First-principles data

compound, case, functional, remark, result
bare bixbyite Y2O3(111), "ligand transfer O* + BBr3 → O-BBr2* + Br*, which hands Br to a top Y atom (originally bonded to 5 O), 1.94 nm² cell", HSE06-D3(BJ)//r2SCAN+rVV10, not checked against measurements; the ligand ends on another atom, "ΔE_rxn (separated reactants → product, most favourable site found) -4.71 eV"
gas-phase dissociative electron attachment e⁻ + Co(NH2)(chd) → Co(chd) + NH2⁻, "chd: 1,3-cyclohexadiene", CCSD(T)//ωB97X-D3(BJ), not checked against measurements; a ground state's spin is unsure; spin-contaminated, 0 K thermochemical threshold energy 2.89 eV